First-principles data

oxygen vacancy with 2 incorporated fluorine atoms near the interface of amorphous Al2O3 on amorphous InGaZn4O7, within non-crystalline Al2O3, 0.7 Å from interface no. 1 / hybrid DFT (HSE06) (remark: one site in one model; includes a wider rearrangement of the stack; not checked against measurements) / binding energy (positive if bound) relative to 2 free F atoms (charge 0 before and after): 10.40 eV